Calculated properties

Task: estimate the PBE result for MgCu3S4 (P4mm) (remark: doubtful: it includes the strain energy of another functional's geometry).
Answer: formation energy -0.23 eV/atom

Task: estimate the LDA result for a sheet of PtAsF.
Answer: calculated smallest direct gap 2.029 eV

Q: What does PET-OMat-S (machine-learned potential) give for NiIrSi2 (No. 25)?
A: The volume is 12.8 Å³/atom.

Q: What does LDA give for Ni4Ti4GeSi3 (No. 6)?
A: The density of states within about 0.4 eV of the Fermi level is 0.504 states/eV per atom.

Task: estimate the PET-OMat-S (machine-learned potential) result for Co6ZnP4 (No. 187) (remark: without LO-TO splitting).
Answer: highest zone-center phonon frequency 458 cm-1

Q: What does PET-OMat-S (machine-learned potential) give for MnCdO3 (No. 140)?
A: The volume is 10.9 Å³/atom.

Q: What does WC give for ZrCdN2 (No. 166)?
A: The calculated smallest direct gap is 2.248 eV.

Q: What does PET-OMAD-S (machine-learned potential) give for HfTi2CN2 (No. 156) (biaxial ε∥ = -4.5%, (11-20) plane)?
A: The volume is 9.6 Å³/atom.

Q: What does PBE give for NiCoW2 (No. 225) (6 GPa)?
A: The volume is 13.1 Å³/atom.

Q: What does r2SCAN give for Nb5ZrN6 (No. 65)?
A: The calculated band gap is 0.00 eV.

Q: What does PBEsol give for orthorhombic perovskite lanthanum scandate (uniaxial strain ∥ [100]: +1.5%) (remark: without LO-TO splitting)?
A: The highest zone-center phonon frequency is 652 cm-1.

Task: estimate the PBEsol result for ordered CoGe0.5Si0.5 (No. 4) (biaxial ε∥ = -2.4%, (100) plane).
Answer: energy relative to the unstrained cell 15.65 meV/atom and mean in-plane stress, positive in tension -9.517 GPa

Q: What does r2SCAN give for MoNb (No. 10)?
A: The shortest distance from Mo to another atom is 2.664 Å.

Q: What does BLYP give for Al4Cu2NiPt (No. 25) ([001]–[010] shear strain: +6.75%)?
A: The density of states within about 0.2 eV of the Fermi level is 0.259 states/eV per atom.

Q: What does SCAN give for TiSi (titanium monosilicide) (No. 65)?
A: The density of states within about 0.2 eV of the Fermi level is 0.508 states/eV per atom and the mean Fermi velocity is 5.018 10⁵ m/s.

Q: What does r2SCAN give for L12 YAl3 (Pm-3m) (remark: doubtful)?
A: The mean Fermi velocity is 8.555 10⁵ m/s.